compound	symmetry	case	method	density of states within about 0.4 eV of the Fermi level [states/eV per atom]
Sc$_4$PdAu$_2$Ga	R$\bar{3}$m	-	r²SCAN+SOC	0.631
Ag$_3$Al$_5$	P2/m	neutral Al-on-Ag antisite defect (Al$_{Ag}$) (next to 5 Ag and 7 Al), supercell of 32 atoms	HSE06	0.260